Calculations on a Ga atom (bonded to 4 O; 2.38 Å from the defect) at interstitial H (charge -1; as a hydroxyl; nearest metals Ga at 2.4 Å, Zn at 2.7 Å, In at 2.7 Å, Ga at 2.9 Å and Ga at 3.0 Å) in am-InGaZnO4 with LAK on r2SCAN geometries (remark: such values missed their lab check; a learned potential made the glass; metals trap two of the electrons, and in HSE06 such forms are almost never as stable as charge +1; includes a lasting rearrangement of the glass) yield a quadrupole coupling C_Q of ⁷¹Ga of 19.8 MHz.